Relaxed structures from a DFT study of these cases:
- N on O's site with added H near the interface of amorphous HfO2 on amorphous InGa3Zn2O8
- N on O's site near the interface of amorphous HfO2 on amorphous InGa3Zn2O8

They can include metastable forms and reference structures, such as a clean host or a free molecule. Learned potentials proposed many of the starting structures, and made any amorphous part.

A periodic cell (Ga30HHf40In10NO159Zn20, charge +5, net moment 1 μB), relaxed in r2SCAN:
261
Lattice="11 0 0 0 11 0 0 0 25.96" pbc="T T T"
O 6.354 8.412 0
Ga 0.899 4.941 0.175
O 0.622 1.403 0.434
Ga 1.85 9.402 0.566
O 4.39 10.955 0.644
O 4.562 5.759 0.754
Zn 4.872 1.854 0.932
O 0.552 8.121 0.877
O 3.471 8.474 0.928
O 10.307 5.888 0.956
In 9.736 2.463 1.053
O 7.756 9.965 1.352
O 1.855 5.629 1.657
O 7.234 5.871 1.714
Zn 7.345 0.852 1.762
Zn 7.142 7.977 1.773
In 9.835 9.828 1.867
Zn 5.75 4.569 2.005
O 1.064 10.399 1.971
Ga 1.432 1.322 2.15
O 3.21 1.972 2.055
Ga 4.554 9.782 2.102
O 6.244 2.627 2.178
Zn 2.7 3.85 2.177
Ga 0.517 6.851 2.317
In 3.506 6.804 2.432
O 9.098 7.807 2.372
O 9.405 0.889 2.481
O 0.809 3.139 2.514
O 8.958 3.717 2.549
Ga 8.954 5.601 2.516
O 5.309 8.098 2.837
O 5.823 0.066 2.977
O 4.138 4.735 3.242
O 1.726 7.896 3.267
O 3.402 10.23 3.49
Zn 4.15 1.099 3.614
Zn 7.577 2.92 3.624
O 10.622 5.818 3.58
Ga 1.573 9.738 3.74
Ga 0.273 4.135 3.978
O 1.175 0.783 4.082
O 10.281 9.668 4.111
O 8.195 6.04 4.276
In 10.071 0.82 4.511
In 9.053 7.938 4.511
Ga 6.732 10.6 4.47
O 3.643 6.823 4.688
Ga 5.505 7.807 4.685
O 7.11 8.86 4.791
O 7.984 0.962 4.924
O 10.252 2.98 5.046
Ga 3.526 4.925 4.989
O 3.697 2.227 5.069
O 1.712 4.6 5.117
O 6.761 3.517 5.242
Ga 7.315 5.21 5.596
O 1.665 9.374 5.611
O 5.928 6.372 5.747
Ga 2.727 7.936 5.824
In 1.988 1.414 5.897
O 5.769 0.209 5.951
Zn 5.094 2.925 6.135
O 4.514 8.636 6.268
O 9.678 7.87 6.529
Zn 10.958 9.314 6.512
O 10.806 0.341 6.612
Ga 7.308 1.145 6.664
Ga 10.376 3.342 6.828
O 3.963 4.489 6.784
Zn 1.594 5.124 7.057
Ga 4.63 10.307 7.06
O 1.107 2.74 7.25
O 3.014 0.174 7.303
O 8.084 5.239 7.31
O 2.014 7.078 7.284
Zn 5.429 7.147 7.383
O 10.694 5.022 7.464
O 6.211 2.259 7.616
Ga 9.509 6.426 7.622
O 8.184 10.741 7.618
O 9.041 2.342 7.681
Ga 9.775 0.619 8.107
O 7.034 7.613 8.465
Ga 7.293 9.398 8.522
In 7.526 3.688 8.604
O 0.313 9.595 8.609
Ga 2.036 10.314 8.611
Ga 4.062 4.495 8.693
O 5.637 10.258 8.656
O 4.407 6.581 8.892
Zn 1.701 2.364 8.965
Ga 2.678 7.182 9.021
O 3.275 9.066 9.133
O 3.672 2.684 9.198
O 2.28 5.148 9.155
Zn 5.388 1.542 9.28
O 5.785 4.528 9.367
O 9.926 7.016 9.408
O 1.873 0.586 9.912
O 9.697 0.584 10.003
Ga 0.002 8.421 10.001
O 8.515 9.374 10.05
H 9.074 10.226 10.037
O 7.11 2.264 10.124
In 6.207 6.462 10.087
Ga 4.466 9.785 10.405
O 8.083 5.052 10.513
O 1.538 7.479 10.475
O 0.881 2.925 10.669
O 4.712 0.545 10.812
Ga 1.657 4.623 10.825
Ga 9.614 5.942 10.868
Ga 8.222 1.171 11.02
O 5.896 8.656 11.015
Zn 0.45 0.256 11.089
In 3.202 1.923 11.247
O 3.236 4.031 11.626
Ga 7.5 9.254 11.613
Zn 7.255 3.719 11.698
O 0.105 5.251 11.652
O 0.186 9.283 11.759
O 5.281 6.266 11.912
O 3.49 9.123 12.038
O 7.382 10.953 12.173
N 9.292 7.262 12.339
Ga 1.814 8.199 12.273
O 8.457 2.291 12.444
In 10.457 2.946 12.396
Ga 4.513 4.799 12.632
O 8.06 7.779 12.605
Zn 5.052 7.96 12.739
O 10.992 0.956 12.77
O 2.734 1.015 12.992
O 5.913 3.619 12.985
O 2.149 6.485 13.015
O 9.995 7.189 13.433
O 1.178 3.496 13.534
Zn 10.31 10.286 13.511
O 9.634 4.385 13.738
Zn 3.26 10.246 13.652
Hf 0.497 5.354 13.873
Hf 7.096 0.94 14.118
O 1.973 8.671 14.239
Hf 1.481 1.596 14.47
O 4.359 5.229 14.464
O 4.931 8.057 14.642
O 8.684 10.747 14.551
Hf 3.176 6.941 14.833
Zn 8.629 6.633 14.948
O 5.404 1.956 14.961
Hf 5.801 3.957 15.125
O 6.02 10.566 15.154
O 0.31 10.834 15.185
O 10.639 2.261 15.303
O 8.038 2.191 15.38
O 7.43 5.1 15.387
O 1.77 5.6 15.427
O 2.902 10.936 15.437
O 10.284 5.782 15.636
O 2.548 2.619 15.751
Hf 9.338 3.87 15.783
Hf 9.59 0.785 16.083
O 7.999 7.974 16.086
Hf 6.149 8.811 16.328
Hf 1.406 9.472 16.275
Hf 4.598 0.699 16.38
O 2.629 7.721 16.643
O 10.933 8.072 16.766
O 0.138 3.975 17.116
O 5.526 3.996 17.093
Hf 0.747 6.208 17.127
O 5.468 7.202 17.422
O 4.711 9.795 17.406
Hf 1.986 3.135 17.532
O 10.084 10.388 17.513
O 8.524 4.368 17.584
O 6.063 1.177 17.704
O 9.489 1.885 17.84
Hf 6.87 5.63 17.848
Hf 9.086 8.531 17.813
O 7.362 9.682 17.91
O 3.606 1.845 17.991
O 2.154 10.097 17.954
O 2.324 5.047 18.082
Hf 3.656 8.15 18.456
O 1.064 1.664 18.579
O 8.217 6.886 18.694
Hf 5.392 2.852 18.87
Hf 10.056 3.679 18.903
O 10.775 5.786 18.89
O 1.69 7.609 19.072
Hf 10.269 0.514 19.209
Hf 6.64 0.081 19.375
Hf 2.785 0.462 19.433
O 6.137 4.815 19.458
O 10.125 8.438 19.58
O 3.909 6.559 19.714
O 7.068 2.163 19.84
Hf 1.83 5.721 19.998
O 3.559 9.515 20.026
O 4.783 0.991 20.06
O 8.551 10.841 20.129
O 0.863 3.896 20.191
O 8.843 4.571 20.198
O 0.87 10.78 20.256
O 4.249 3.486 20.436
O 9.956 2.148 20.455
Hf 9.48 6.512 20.464
Hf 0.884 8.791 20.613
O 6.285 9.831 20.993
O 2.438 1.649 21.135
Hf 4.794 5.376 21.207
O 0.423 6.783 21.325
Hf 7.703 3.327 21.375
O 8.123 7.716 21.351
Hf 0.64 2.369 21.562
O 2.724 5.634 21.784
Hf 4.478 9.084 21.879
Hf 8.216 9.665 21.865
Hf 4.287 2.059 22.036
O 6.676 4.94 22.015
O 10.353 9.463 22.009
O 5.375 7.224 22.052
O 2.372 8.468 22.072
O 9.16 5.67 22.431
O 4.274 0.002 22.529
O 6.301 2.191 22.516
O 4.296 4.015 22.912
O 8.789 2.844 22.99
Hf 7.298 6.709 22.968
O 0.571 3.548 23.147
Hf 1.722 6.829 23.119
O 0.496 1.001 23.248
O 7.302 8.74 23.523
O 8.755 10.819 23.52
Hf 10.751 10.217 23.809
Hf 9.706 4.445 23.921
O 0.462 8.277 24.033
O 4.303 8.949 24.027
O 3.235 1.779 24.052
Hf 7.175 2.213 24.425
O 3.165 6.372 24.435
O 0.372 5.852 24.509
O 5.855 5.983 24.495
Hf 3.977 10.897 24.561
O 6.123 0.346 24.671
Hf 1.33 2.222 24.707
O 8.583 6.538 24.708
Hf 4.208 4.503 24.801
O 1.945 10.395 24.995
O 8.121 3.917 25.136
Hf 7.556 10.005 25.179
O 5.504 3.039 25.418
Hf 10.251 7.415 25.411
Hf 4.698 7.492 25.37
O 10.752 3.551 25.548
O 9.658 9.449 25.523
O 2.407 3.853 25.61
Zn 7.277 5.5 25.813
O 8.241 1.262 25.914

A periodic cell (Ga30HHf40In10NO159Zn20, charge +5, net moment 1 μB), relaxed in r2SCAN:
261
Lattice="11 0 0 0 11 0 0 0 25.96" pbc="T T T"
Ga 0.9 4.937 0.181
O 0.62 1.394 0.429
Ga 1.853 9.383 0.558
O 4.409 10.953 0.644
O 4.56 5.755 0.752
O 0.613 8.051 0.831
Zn 4.858 1.858 0.935
O 3.484 8.471 0.925
In 9.724 2.453 1.044
O 10.293 5.873 0.96
O 7.737 9.959 1.359
O 1.846 5.602 1.679
O 7.244 5.872 1.708
Zn 7.324 0.846 1.772
Zn 7.151 7.968 1.774
In 9.817 9.838 1.879
Zn 5.748 4.572 2.009
O 1.031 10.367 1.958
Ga 1.417 1.308 2.149
O 3.198 1.96 2.062
Ga 4.574 9.773 2.099
O 6.23 2.624 2.174
Zn 2.691 3.837 2.224
Ga 0.493 6.837 2.316
In 3.49 6.803 2.424
O 9.135 7.827 2.371
O 9.399 0.879 2.483
O 0.795 3.122 2.523
Ga 8.949 5.556 2.52
O 8.93 3.681 2.551
O 5.313 8.084 2.83
O 5.819 0.061 3.011
O 4.145 4.732 3.258
O 1.696 7.884 3.268
O 3.394 10.206 3.465
Zn 4.126 1.074 3.622
Zn 7.548 2.897 3.639
O 10.603 5.793 3.581
Ga 1.575 9.726 3.727
Ga 0.286 4.126 3.994
O 1.17 0.757 4.067
O 10.257 9.666 4.182
O 8.166 6.027 4.263
In 10.065 0.84 4.51
In 9.03 7.916 4.51
Ga 6.729 10.605 4.513
O 3.638 6.845 4.679
Ga 5.497 7.801 4.683
O 7.099 8.851 4.79
O 7.985 0.966 4.942
Ga 3.55 4.956 5.006
O 3.675 2.132 5.12
O 10.264 2.979 5.059
O 1.733 4.614 5.101
O 6.715 3.519 5.234
Ga 7.299 5.197 5.601
O 1.679 9.388 5.609
O 5.908 6.361 5.753
Ga 2.727 7.942 5.84
In 1.959 1.317 5.936
O 5.813 0.198 6.02
Zn 5.078 2.871 6.143
O 4.51 8.635 6.279
Zn 10.907 9.346 6.384
O 9.695 7.845 6.521
O 10.824 0.362 6.596
Ga 7.395 1.141 6.725
O 3.938 4.461 6.795
Ga 10.372 3.285 6.856
Zn 1.591 5.077 7.044
Ga 4.656 10.294 7.097
O 1.125 2.725 7.266
O 8.098 5.213 7.299
O 2.005 7.045 7.271
O 3.013 0.12 7.37
Zn 5.469 7.182 7.39
O 10.699 4.975 7.494
O 6.222 2.248 7.625
O 9.011 2.264 7.641
Ga 9.53 6.402 7.621
O 8.228 10.691 7.663
Ga 9.845 0.503 8.185
O 7.071 7.571 8.483
In 7.556 3.662 8.615
Ga 7.381 9.357 8.615
Ga 4.071 4.511 8.696
O 0.19 9.743 8.656
O 5.657 10.139 8.686
Ga 1.99 10.287 8.672
O 4.407 6.58 8.869
Zn 1.701 2.327 8.988
Ga 2.66 7.164 9.002
O 3.662 2.701 9.226
O 2.293 5.185 9.239
O 3.207 9.021 9.195
Zn 5.41 1.566 9.276
O 5.798 4.51 9.373
O 9.943 7.015 9.399
O 1.928 0.584 9.969
O 9.796 0.798 10.029
Ga 10.467 8.722 10.046
O 7.137 2.221 10.138
In 6.204 6.445 10.086
O 8.606 9.322 10.116
O 1.416 7.593 10.449
Ga 4.503 9.754 10.375
O 8.123 4.969 10.505
O 0.747 2.921 10.647
H 0.983 6.758 10.744
O 4.78 0.514 10.779
Ga 9.621 5.903 10.835
Ga 1.686 4.479 10.855
Ga 8.242 1.054 10.988
O 5.902 8.622 11.023
Zn 0.426 0.354 11.08
In 3.296 1.858 11.265
O 0.25 5.462 11.553
Ga 7.538 9.192 11.603
Zn 7.272 3.631 11.686
O 3.252 3.948 11.672
O 0.12 9.347 11.806
O 5.21 6.265 11.875
O 3.47 9.169 12.039
O 7.373 10.883 12.18
N 9.289 7.231 12.315
Ga 1.766 8.341 12.329
In 10.394 2.889 12.429
O 8.412 2.167 12.481
Ga 4.523 4.787 12.633
O 8.04 7.69 12.611
Zn 5.024 7.961 12.716
O 0.06 0.968 12.818
O 2.805 1.038 13.036
O 5.932 3.63 12.979
O 2.148 6.59 12.993
O 10.019 7.202 13.393
O 1.163 3.535 13.463
Zn 10.31 10.311 13.518
O 9.626 4.435 13.62
Zn 3.324 10.268 13.703
Hf 0.509 5.391 13.808
Hf 7.124 0.954 14.086
O 1.958 8.743 14.262
Hf 1.5 1.62 14.467
O 4.363 5.247 14.459
O 4.919 8.09 14.62
O 8.699 10.764 14.566
Hf 3.175 6.968 14.82
O 5.421 1.964 14.949
Zn 8.619 6.668 14.902
Hf 5.811 3.965 15.114
O 6.025 10.57 15.141
O 0.322 10.886 15.207
O 10.625 2.31 15.257
O 7.444 5.112 15.336
O 8.043 2.219 15.364
O 1.76 5.627 15.379
O 2.902 10.99 15.47
O 10.283 5.791 15.572
O 2.517 2.702 15.737
Hf 9.329 3.913 15.739
Hf 9.603 0.826 16.08
O 8.006 7.986 16.077
Hf 6.158 8.823 16.317
Hf 1.384 9.5 16.293
Hf 4.638 0.7 16.375
O 2.622 7.739 16.63
O 10.926 8.074 16.753
O 0.137 3.997 17.096
O 5.551 4.006 17.084
Hf 0.739 6.205 17.092
O 5.471 7.207 17.402
O 4.723 9.803 17.399
Hf 1.991 3.154 17.537
O 8.531 4.386 17.544
O 10.106 10.402 17.503
O 6.084 1.19 17.708
O 9.491 1.895 17.843
Hf 6.868 5.648 17.844
Hf 9.091 8.546 17.807
O 7.369 9.694 17.905
O 3.617 1.862 17.973
O 2.17 10.089 17.967
O 2.32 5.079 18.054
Hf 3.65 8.169 18.447
O 1.07 1.661 18.557
O 8.219 6.902 18.685
Hf 5.402 2.865 18.865
Hf 10.054 3.691 18.881
O 10.775 5.803 18.871
O 1.691 7.632 19.074
Hf 10.277 0.522 19.209
Hf 6.65 0.092 19.381
Hf 2.794 0.474 19.423
O 6.129 4.838 19.448
O 10.125 8.454 19.576
O 3.905 6.57 19.704
O 7.075 2.179 19.845
Hf 1.828 5.741 19.98
O 3.576 9.526 20.024
O 4.79 1 20.052
O 8.559 10.852 20.132
O 0.873 3.901 20.156
O 8.831 4.58 20.163
O 0.88 10.791 20.252
O 9.964 2.164 20.45
O 4.256 3.493 20.427
Hf 9.481 6.515 20.449
Hf 0.883 8.803 20.616
O 6.295 9.84 20.999
O 2.444 1.662 21.125
Hf 4.789 5.383 21.199
O 0.419 6.789 21.315
Hf 7.719 3.339 21.38
O 8.134 7.718 21.351
Hf 0.649 2.387 21.554
O 2.718 5.637 21.77
Hf 4.482 9.089 21.876
Hf 8.224 9.667 21.869
Hf 4.293 2.064 22.032
O 6.67 4.941 22.005
O 5.381 7.228 22.046
O 10.358 9.48 22.005
O 2.374 8.469 22.07
O 9.155 5.642 22.405
O 4.273 0.007 22.526
O 6.306 2.198 22.512
O 4.291 4.018 22.905
O 8.788 2.843 23.001
Hf 7.303 6.704 22.958
O 0.57 3.557 23.141
Hf 1.721 6.825 23.114
O 0.503 1.004 23.239
O 7.326 8.731 23.528
O 8.764 10.817 23.531
Hf 10.758 10.223 23.812
Hf 9.7 4.452 23.931
O 0.443 8.271 24.013
O 4.314 8.951 24.025
O 3.235 1.778 24.052
Hf 7.173 2.206 24.425
O 3.171 6.375 24.424
O 0.375 5.848 24.512
O 5.86 5.977 24.491
Hf 3.982 10.898 24.56
O 6.126 0.337 24.656
Hf 1.329 2.225 24.703
O 8.6 6.496 24.688
Hf 4.205 4.5 24.798
O 1.949 10.384 24.992
O 8.125 3.898 25.157
Hf 7.559 10.004 25.184
O 5.499 3.032 25.411
Hf 10.252 7.413 25.409
Hf 4.705 7.489 25.365
O 10.753 3.545 25.548
O 9.668 9.444 25.542
O 2.404 3.855 25.596
Zn 7.277 5.49 25.808
O 8.23 1.244 25.919
O 6.369 8.396 25.953

A periodic cell (Ga30HHf40In10NO159Zn20, charge +5, net moment 1 μB), relaxed in r2SCAN:
261
Lattice="11 0 0 0 11 0 0 0 25.96" pbc="T T T"
Ga 0.898 4.931 0.204
O 0.621 1.413 0.443
Ga 1.855 9.392 0.566
O 4.41 10.978 0.646
O 4.555 5.763 0.756
O 0.624 8.052 0.812
Zn 4.854 1.883 0.943
O 3.493 8.492 0.928
In 9.704 2.481 1.044
O 10.294 5.874 0.968
O 7.737 9.982 1.343
O 1.853 5.622 1.687
O 7.246 5.902 1.705
Zn 7.319 0.867 1.763
Zn 7.161 7.994 1.77
In 9.824 9.877 1.864
Zn 5.754 4.607 2.029
O 1.034 10.386 1.951
O 3.208 2.003 2.074
Ga 4.584 9.805 2.104
Ga 1.428 1.345 2.151
O 6.229 2.657 2.167
Zn 2.711 3.876 2.287
Ga 0.491 6.863 2.312
O 9.161 7.867 2.349
In 3.488 6.845 2.439
O 9.391 0.909 2.47
O 0.804 3.167 2.515
Ga 8.946 5.574 2.525
O 8.914 3.703 2.558
O 5.326 8.123 2.829
O 5.829 0.099 3.017
O 4.167 4.808 3.283
O 1.693 7.918 3.251
O 3.398 10.244 3.461
Zn 4.138 1.11 3.636
O 10.595 5.831 3.585
Zn 7.53 2.917 3.655
Ga 1.577 9.755 3.723
O 1.18 0.801 4.043
Ga 0.314 4.179 3.99
O 8.147 6.099 4.239
O 10.272 9.723 4.169
In 10.077 0.9 4.493
In 9.051 7.97 4.489
Ga 6.749 10.667 4.524
O 3.648 6.94 4.695
Ga 5.512 7.871 4.69
O 7.122 8.911 4.777
O 7.995 1.056 4.921
Ga 3.589 5.057 5.035
O 3.684 2.188 5.119
O 10.298 3.033 5.052
O 1.769 4.693 5.069
O 6.671 3.603 5.216
Ga 7.286 5.269 5.578
O 1.695 9.446 5.608
O 5.899 6.431 5.775
In 1.962 1.363 5.917
Ga 2.766 8.027 5.894
O 5.86 0.257 6.039
Zn 5.054 2.936 6.179
O 4.545 8.729 6.293
Zn 10.921 9.422 6.381
O 9.736 7.9 6.483
O 10.86 0.448 6.562
Ga 7.437 1.229 6.723
Ga 10.41 3.353 6.846
O 3.898 4.553 6.842
Zn 1.636 5.164 7.011
Ga 4.697 10.378 7.136
O 1.162 2.795 7.246
O 8.122 5.29 7.256
O 2.057 7.105 7.31
O 3.049 0.21 7.353
Zn 5.484 7.285 7.413
O 10.749 5.046 7.473
O 6.244 2.324 7.609
O 9.041 2.355 7.633
Ga 9.56 6.46 7.578
O 8.302 10.798 7.647
Ga 9.93 0.583 8.189
O 7.093 7.718 8.473
In 7.547 3.751 8.562
Ga 7.448 9.489 8.624
O 0.215 9.843 8.616
O 5.722 10.311 8.728
Ga 2.033 10.37 8.655
Ga 4.106 4.624 8.762
Zn 1.877 2.466 8.921
O 4.46 6.721 8.925
Ga 2.656 7.266 9.076
O 3.297 9.135 9.147
O 3.796 2.776 9.209
Zn 5.44 1.578 9.3
O 9.9 7.086 9.342
O 5.837 4.615 9.41
O 2.413 5.342 9.416
O 1.923 0.659 9.94
O 9.968 1.033 10.018
Ga 10.654 8.683 9.995
O 7.152 2.278 10.092
In 6.284 6.569 10.083
O 8.705 9.492 10.084
O 8.1 5.149 10.429
O 1.336 7.732 10.377
Ga 4.524 9.838 10.409
O 1.356 3.107 10.677
Ga 9.646 6.005 10.787
O 4.748 0.592 10.869
Ga 8.382 1.25 10.952
Zn 0.534 0.18 11.113
O 5.978 8.785 11.102
Ga 1.933 4.895 11.157
In 3.258 1.992 11.271
Zn 7.231 3.759 11.518
O 10.995 5.125 11.627
Ga 7.641 9.404 11.561
O 3.481 4.032 11.798
O 0.075 9.35 11.848
In 10.731 2.878 11.878
O 5.483 6.319 11.976
O 3.48 9.076 12.007
O 7.505 0.127 12.177
O 8.737 2.616 12.169
Ga 1.736 8.18 12.177
N 9.3 7.284 12.333
O 8.162 7.941 12.627
Ga 4.797 4.817 12.695
O 2.046 6.312 12.742
O 10.962 0.976 12.751
Zn 5.13 8.033 12.755
O 2.663 1.013 12.975
O 6.179 3.617 13.079
H 8.95 3.736 13.306
O 9.99 7.098 13.436
O 0.998 3.478 13.495
Zn 10.211 10.301 13.466
Zn 3.202 10.229 13.558
Hf 0.359 5.315 13.842
O 9.354 4.439 13.862
Hf 6.985 0.902 14.145
O 1.934 8.495 14.126
Hf 1.351 1.568 14.407
O 4.423 5.192 14.502
O 8.615 10.755 14.563
O 4.915 8.011 14.657
Hf 3.165 6.895 14.767
O 5.288 1.908 14.964
Zn 8.588 6.574 14.963
Hf 5.825 3.876 15.203
O 5.971 10.522 15.154
O 0.27 10.793 15.156
O 7.92 2.233 15.347
O 10.553 2.232 15.33
O 1.703 5.601 15.318
O 2.896 10.775 15.378
O 7.368 5.123 15.626
O 2.454 2.52 15.727
O 10.233 5.69 15.661
Hf 9.28 3.811 15.946
O 8.001 7.98 16.048
Hf 9.546 0.732 16.087
Hf 1.402 9.423 16.236
Hf 6.136 8.762 16.331
Hf 4.511 0.634 16.388
O 2.653 7.668 16.581
O 10.931 8.01 16.741
O 0.114 3.928 17.143
O 5.461 3.943 17.143
Hf 0.738 6.149 17.111
O 4.696 9.745 17.421
Hf 1.963 3.073 17.514
O 5.471 7.17 17.452
O 10.082 10.344 17.492
O 6.018 1.124 17.682
O 8.496 4.281 17.716
O 9.455 1.848 17.831
Hf 9.084 8.485 17.793
Hf 6.847 5.583 17.869
O 7.359 9.641 17.895
O 2.126 10.076 17.905
O 3.567 1.787 17.978
O 2.308 5.001 18.037
Hf 3.651 8.092 18.439
O 1.03 1.633 18.58
O 8.22 6.838 18.669
Hf 5.363 2.793 18.892
O 10.777 5.742 18.89
Hf 10.083 3.628 18.968
O 1.688 7.56 19.033
Hf 10.258 0.463 19.198
Hf 6.618 0.034 19.355
Hf 2.761 0.415 19.436
O 6.158 4.73 19.504
O 10.129 8.402 19.557
O 3.901 6.495 19.693
O 7.049 2.101 19.833
O 4.752 0.949 20.048
Hf 1.834 5.678 19.984
O 3.517 9.463 20.01
O 8.536 10.798 20.101
O 0.876 3.853 20.203
O 0.862 10.731 20.233
O 8.889 4.529 20.272
O 4.213 3.454 20.441
O 9.963 2.084 20.462
Hf 9.481 6.493 20.472
Hf 0.891 8.747 20.597
O 6.264 9.806 20.982
O 2.416 1.601 21.132
Hf 4.785 5.345 21.225
O 0.43 6.752 21.302
O 8.1 7.698 21.321
Hf 7.647 3.309 21.359
Hf 0.628 2.326 21.583
O 2.713 5.615 21.779
Hf 8.209 9.642 21.849
Hf 4.46 9.062 21.883
Hf 4.256 2.037 22.049
O 6.669 4.929 22.04
O 5.358 7.205 22.038
O 10.346 9.442 21.98
O 2.362 8.442 22.073
O 6.269 2.172 22.509
O 9.172 5.714 22.453
O 4.254 10.982 22.526
O 4.283 4.004 22.916
O 8.753 2.861 22.972
Hf 7.299 6.705 22.973
O 0.548 3.533 23.145
Hf 1.71 6.8 23.125
O 0.493 0.983 23.256
O 7.308 8.728 23.512
O 8.761 10.798 23.503
Hf 10.745 10.192 23.793
Hf 9.695 4.443 23.922
O 3.222 1.763 24.043
O 0.432 8.252 24.001
O 4.31 8.94 24.024
Hf 7.155 2.212 24.42
O 3.168 6.378 24.428
O 0.369 5.836 24.522
O 5.854 5.979 24.495
O 6.123 0.335 24.645
Hf 3.976 10.885 24.565
Hf 1.322 2.224 24.716
O 8.575 6.519 24.719
Hf 4.199 4.509 24.808
O 1.95 10.38 24.992
O 8.124 3.899 25.153
Hf 7.558 10.008 25.172
O 5.492 3.034 25.403
Hf 10.248 7.407 25.415
Hf 4.705 7.49 25.38
O 10.743 3.549 25.549
O 9.669 9.447 25.527
O 2.395 3.856 25.582
Zn 7.271 5.486 25.815
O 8.225 1.253 25.9
O 6.367 8.411 25.946
